DFT results

Q: What does harmonic transition-state theory on RPBE//rev-vdW-DF2 give for the reaction iPr-amd* → CH3CH(CH3)NC(CH2)NCH(CH3)CH3* + H* on Ni/Si-terminated NiSi(111) (iPr-amd: N,N'-diisopropylacetamidinate)?
A: The log10 of the rate constant of the forward reaction in s⁻¹ at 200 °C is 1.8, the log10 of the rate constant of the forward reaction in s⁻¹ at 300 °C is 3.8, the log10 of the rate constant of the forward reaction in s⁻¹ at 400 °C is 5.3 and the log10 k$_{b}$ (s⁻¹ per site, unit coverages) at 300 °C is 4.3.

Task: estimate the DFT-r2SCAN result for the Cu solute–vacancy exchange jump into a neighboring Nb site of Nb (Im-3m) (2.86 Å hop along (0.5, 0.5, 0.5) in fractional coordinates) (remark: not checked against measurements).
Answer: migration barrier 0.93 eV

Q: What does transition-state theory on rev-vdW-DF2//r²SCAN+rVV10 give for the reaction Si2H6(g) → SiH3* + SiH3* (dissociative adsorption; the two halves go to facing atoms of two dimer rows) at whichever two nearby dimer atoms give the lowest path (bare Si and bare Si) on clean Si(001)-2x1 with its in-plane lattice constant changed by −3.0% (2.22 nm² surface cell) (remark: r2SCAN+rVV10 missed its lab check on barriers; a state with two lone dangling bonds may have a lower, spin-polarized form)?
A: The base-10 logarithm of the per-site rate (s⁻¹, per free site) of barrier crossing from the gas at 1 Torr and 400 °C is 1.7, the base-10 logarithm of the per-site rate (s⁻¹, per free site) of barrier crossing from the gas at 1 Torr and 600 °C is 1.8, the base-10 logarithm of the per-site rate (s⁻¹, per free site) of barrier crossing from the gas at 1 Torr and 800 °C is 1.9, the base-10 logarithm of the per-site rate (s⁻¹, per free site) of barrier crossing from the gas at 1 Torr and 1000 °C is 2.0, the log₁₀ of the first-order rate constant for reaction from the adsorbed state, in s⁻¹, at 400 °C is 8.2 and the log₁₀ of the first-order rate constant for reaction from the adsorbed state, in s⁻¹, at 600 °C is 9.1.

Q: What does transition-state theory on optB88-vdW//r²SCAN+rVV10 give for the reaction SiH3(NiPr2) → C6H16NSi* + H* (by C-H scission; SiH3(NiPr2) = (diisopropylamino)silane) at a full inhibitor layer of butanethiol (bound by BuSH → C4H9S* + ½ H2; 6.1 per nm²) on clean (111) facet of Cu (10 Pa gas pressure, 1.48 nm² cell) (remark: not checked against measurements; a surface atom is drawn up, over an unknown barrier; from a constrained structure, not a true saddle; the final products' energy is unknown; with estimated vibrations)?
A: The log10(net TOF / s⁻¹) at 150 °C, without competing reactions is -50.0, the log10(net TOF / s⁻¹) at 250 °C, without competing reactions is -40.7 and the log10(net TOF / s⁻¹) at 350 °C, without competing reactions is -34.3.

Task: estimate the r²SCAN-D4 on a saddle from the learned potential OrbMol-v2 result for the gas-phase ligand exchange WH2Cp2 + AlCl3 → WH2CpCl + AlCpCl2 (remark: not checked against measurements; DFT didn't confirm this saddle).
Answer: TS electronic energy relative to the isolated reactants (singlet surface, step 2 of 2) 108.5 kJ mol⁻¹

Q: What does one-shot HSE06 on r²SCAN+rVV10 orbitals and geometries give for a free-standing (101) film of 8 cation layers cut from polar orthorhombic (Pca21) HfO2 (polar axis c, with 1 HF taken up on each face per 36 Å² cell) (remark: not checked against measurements; sensitive to the arrangement of H; the k-mesh can miss a band edge)?
A: The ionization potential (IP) on the positive-polarization side is 6.35 eV, the ionisation potential at the negatively polarised face is 8.96 eV, the electron affinity of the positive polar surface is 1.80 eV, the EA (negative polar face) is 4.41 eV and the calculated band gap (counting any surface states) is 4.5 eV.

Q: What does rev-vdW-DF2//r²SCAN+rVV10 give for the clean rutile TiO$_{2}$(110) surface after O → 2 Br exchange at 0.9 O sites per nm² (1.15 nm² surface cell) (remark: a rebuilt layer, which a real surface needn't reach; sensitive to the slab's thickness)?
A: The vacuum level shift relative to the unmodified surface, referenced to the electrostatic potential deep in the slab is 0.33 eV.

Task: estimate the LAK on r²SCAN geometries result for an O atom (bonded to 3 In and 1 Ga; 3.44 Å from the defect) at an O vacancy (charge +2; the missing O was bonded to 2 In and 2 Zn; nearest metals In at 2.2 Å, In at 2.3 Å, Zn at 2.4 Å, Zn at 2.8 Å and Zn at 3.0 Å) in a-InGaZnO (In:Ga:Zn = 3:1:1) (remark: such values missed their lab check; a learned potential made the glass).
Answer: ¹⁷O quadrupolar coupling constant C_Q -1.39 MHz

Q: What does r²SCAN ΔSCF give for Ge on C's site next to a vacancy of C in C (Fd-3m) (charge -2, atom: C with 3 C at 1.51 to 1.53 Å and 1 Ge at 2.00 Å, 2.0 Å from the defect) (remark: such values missed their lab check)?
A: The C 1s core-level shift relative to the perfect crystal is -3.57 eV, the initial-state component of the carbon 1s XPS chemical shift, referenced to the defect-free host is -3.39 eV and the screening contribution to the C 1s binding-energy shift with respect to the pristine crystal is -0.18 eV.

Task: estimate the r²SCAN+rVV10//rev-vdW-DF2 result for adsorbed C2 on Al/Co-terminated CoAl(110) (remark: the same calculation in rev-vdW-DF2 missed its lab check; the program warned about an electronic state; the slab's lower magnetic state isn't used).
Answer: formation energy (reference species: CH$_{4}$(g), H$_{2}$(g)) 3.76 eV

Q: What does ωB97M-V on a saddle from the learned potential OrbMol-v2 give for the gas-phase oxygen transfer Ru(C6H6) + N2O → RuO(C6H6) + N2 (remark: not checked against measurements; DFT didn't confirm this saddle)?
A: The transition-state electronic energy relative to the separated reactants (triplet path, step 1 of 2) is -3.2 kJ/mol.

Task: estimate the LAK + Boltzmann transport with a constant mean free path result for ScNiSn (Pnma) (r2SCAN cell and atomic positions, with c > a > b) (remark: the same calculation in r2SCAN missed its lab check; so anisotropic that a polycrystal's value can lie far from the mean).
Answer: weak-field ordinary Hall coefficient at 295 K with the magnetic field along the a axis 5.63 ×10⁻¹⁰ m³/C, weak-field ordinary Hall coefficient at 295 K with the magnetic field along the b axis 1.84 ×10⁻¹⁰ m³/C, ordinary part of the weak-field Hall coefficient at 295 K for H//c (R$_{H}$ < 0 if electron-like) 3.28 ×10⁻¹⁰ m³/C and ordinary Hall effect (OHE) coefficient averaged over orientations at 295 K (weak field, negative for electrons) 3.58 ×10⁻¹⁰ m³/C

Task: estimate the HSE06//r²SCAN+rVV10 result for a rearranged form of bare β-Si3N4(0001), after replacing 2.7 N per nm² by 3 Cl each (1.50 nm² cell) (remark: a rebuilt layer, which a real surface needn't reach).
Answer: VBM of the upper half of the slab vs. vacuum -6.90 eV and CBM of the slab's upper half vs. vacuum -2.13 eV

Task: estimate the transition-state theory on r²SCAN+rVV10 result for the reaction AlEt3 → AlEt2* + Et* (AlEt3 = triethylaluminium) at a full inhibitor layer of aniline (bound by aniline → C6H6N* + ½ H2; 2.6 per nm²), less one molecule per cell, on clean (110) facet of Mo (10 Pa gas pressure, 1.54 nm² cell) (remark: not checked against measurements; an unconfirmed saddle; with estimated vibrations).
Answer: activation energy for reaction out of the adsorbed state from the Arrhenius equation at 250 °C 0.50 eV, log10(ν / s⁻¹) of the reaction out of the adsorbed state at 250 °C 13.0, log10 of the rate constant from the adsorbed state in s⁻¹ at 250 °C 8.3, log10 of the back-reaction rate constant in s⁻¹ at 250 °C 8.5 and log10 of the forward turnover frequency in s⁻¹ at 250 °C, neglecting the reverse reaction 4.3

Task: estimate the ωB97M-V//PBE0-D3(BJ) result for the gas-phase reaction Co(iPr-amd)2 → CoH(iPr-amd) + CH3CH(CH3)NC(CH3)NC(CH3)CH3 (iPr-amd: N,N'-diisopropylacetamidinate) (remark: this method missed its lab check on main-group barriers; the saddle lies below the separated products).
Answer: activation enthalpy at 298 K (one step) 158.5 kJ mol⁻¹

Q: What does DFT-PBEsol give for perovskite-type SrTiO$_{3}$ in which hafnium replaces 1 of the titanium atoms in 4 formula units ((001) film, -3% epitaxial strain, P4 structure) (remark: not checked against measurements; for one orientation of the dopants)?
A: The elastic strain energy relative to the stress-free state is 67.1 meV per formula unit and the ½(σ$_{11}$ + σ$_{22}$) in the film plane (positive when tensile) is -7.6 GPa.

Q: What does r²SCAN+rVV10 give for a free-standing (011) film of 8 cation layers cut from polar orthorhombic (Pca21) Hf0.5Zr0.5O2 (polar axis c, Hf and Zr in alternate planes, at -3% biaxial strain, with 1 × (OH⁻ added on the positive face and H⁺ added on the negative face) per 35 Å² cell) (remark: not checked against measurements)?
A: The effective co-ordination number of cation layer 1, counting inwards from the face with positive bound polarisation charge is 5.6, the effective co-ordination number of cation layer 2, counting inwards from the face with positive bound polarisation charge is 6.4, the effective co-ordination number of cation layer 3, counting inwards from the face with positive bound polarisation charge is 6.8, the effective co-ordination number of cation layer 4, counting inwards from the face with positive bound polarisation charge is 6.7, the effective co-ordination number of cation layer 5, counting inwards from the face with positive bound polarisation charge is 6.7 and the effective co-ordination number of cation layer 6, counting inwards from the face with positive bound polarisation charge is 6.5.

Q: What does r²SCAN-D4//PBE0-D3(BJ) give for the gas-phase reaction AlMeCl2 + H2O → AlCl2(OH) + CH4 (remark: not checked against measurements; the reactants first form a complex; the barrier from the reactants' complex may be much higher)?
A: The single-step enthalpy barrier at 298 K from separated reactants is -30.0 kJ mol⁻¹.

Task: estimate the rev-vdW-DF2 result for the reaction Rh(acac)3* → Rh(CH3C(O)CHC(CH2)O)(acac)2* + H* on Rh(111) precovered with 10.2 Si per nm² (1.57 nm² cell, acac: acetylacetonate) (remark: this method missed its lab check on clean surfaces' barriers; the barrier may be too high, as the path starts above the reactants' lowest state; the surface itself rearranges).
Answer: energy barrier for the surface reaction from the adsorbed initial state 1.02 eV, E$_{TS}$ relative to the gas-phase reactant -0.94 eV and transition-state destabilisation relative to the clean surface, both energies referenced to the gas (positive = less stable) 1.11 eV

Q: What does r²SCAN (VASP) give for substitutional Ge on the In site at the (111) intrinsic stacking fault in InAs (F-43m) (charge state +1, relative to its bulk site on the lower-energy side of the polar fault) (remark: not checked against measurements; uncertain by about 0.005 eV from the potential step across the fault)?
A: The segregation energy in a hexagonally stacked layer 0.4 Å from the fault centre towards the cation face is 0.030 eV, the site energy at 3.1 Å from the fault center toward the anion face (hexagonal stacking) is 0.049 eV, the site energy at 4.0 Å from the fault center toward the cation face (cubic stacking) is 0.001 eV and the site energy at 11.1 Å from the fault center toward the cation face (cubic stacking) is 0.001 eV.

Task: estimate the HSE06 ΔSCF on r²SCAN geometries result for N on Ge's site next to Sn on Ge's site in diamond-cubic Ge (Fd-3m) (at the measured lattice, charge +1, atom: Ge with 1 N at 2.09 Å and 3 Ge at 2.49 to 2.52 Å, 2.1 Å from the defect) (remark: such values missed their lab check; one k-point can split like atoms by about 0.3 eV).
Answer: Ge 2p core-level shift relative to the perfect crystal 0.89 eV

Task: estimate the RPBE+D4 result for diffusion of the Co self-interstitial along the coincidence interface of Si-terminated CoSi2(111) with two sheets of graphene (3:7 interface supercell, layers twisted by 10.9°, graphene lattice strained 0.1% and 0.1%) (remark: the same calculation in r2SCAN missed its lab check; an idealized interface; not relaxed in its magnetic state; its dispersion energy is unsure).
Answer: E$_{seg}$ relative to the same defect in bulk CoSi$_{2}$ (negative = bound) -0.16 eV

Task: estimate the r²SCAN+rVV10 result for an undercoordinated Si atom (two bonds to O, one to Si, one dangling) near the boundary between SiO$_{2}$ and the (110) surface of Si$_{0.75}$Ge$_{0.25}$ strained to a Si substrate (1.4 Å into the amorphous SiO2 from interface 1, total charge 0, reaction: Si• + NH3 → Si-NH2 + H) (remark: one path at one site in one model; the released atom ends up bonded, not free; an end point may not be fully relaxed; more than one step, with one saddle converged; not checked against measurements).
Answer: TS energy referenced to the separated reactants, neutral dangling bond and gas-phase NH$_{3}$ 0.16 eV

Q: What does transition-state theory on r²SCAN+rVV10 with rev-vdW-DF2's prefactor give for one copper atom adsorbed on the bare (001) face of β-phase Mo$_{2}$N (remark: this method missed its lab check on barriers; the slab's magnetism may be an artefact)?
A: The hopping rate per path in the second easiest direction at 25 °C is 3.8e-06 s⁻¹, the hopping rate per path in the second easiest direction at 100 °C is 0.017 s⁻¹, the hopping rate per path in the second easiest direction at 250 °C is 250 s⁻¹ and the hopping rate per path in the second easiest direction at 400 °C is 52000 s⁻¹.